With r²SCAN, we obtain for HgSr in Pm-3m, cubic a shear modulus of 17.7 GPa, a Young's modulus of 44.9 GPa, a Poisson ratio of 0.27, a density of 7.66 g/cm³, a hydrostatic bulk modulus of 32.8 GPa and a universal anisotropy index of 0.11. With r²SCAN, we obtain for Ir2ZnAl8 in C2/m a nearest neighbours (Al–Al) of 2.43 Å, a nearest neighbours (Ir–Al) of 2.53 Å and a nearest neighbours (Zn–Al) of 2.55 Å.